Simulation summary

tetragonal Cs$_{2}$Ag$_{2}$TiTe$_{4}$ (P4$_{2}$/nnm, #134) by DFT (PBE) -> calculated bandgap energy 1.01 eV